DFT results

triclinic LuSc₅Se₄Te₄ [P-1]; r2SCAN; density of states within about 0.4 eV of the Fermi level: 0.452 states/eV per atom
hexagonal AsW [P6₃/mmc]; MS2; density of states within about 0.2 eV of the Fermi level: 0.733 states/eV per atom
tetragonal CuFeGa₂Ir₂Ti₂ [P-4m2], P-4m2 configuration, 67% heteroatomic pairs; PBEsol; net magnetic moment: 0.12 μB per atom
cubic Cu₅O₈ [F-43m]; r2SCAN+rVV10 (remark: doubtful); volume: 10.3 Å³ per atom